Mo(211) surface carrying 16.5 adsorbed bromine atoms per nm², with no termination before adsorption, 0.97 nm² cell / r2SCAN+rVV10 (remark: a rebuilt layer, which a real surface needn't reach; from a provisional projection; r2SCAN+rVV10's magnetism here may be an artefact) / ICOHP prior to modification, averaged over the intact Mo–Mo back bonds of a lifted surface Mo that ends up bound to 4 added Br -2.27 eV / average ICOHP of the intact back bonds to Mo after modification, for a lifted surface Mo atom bonded to 4 added Br -0.79 eV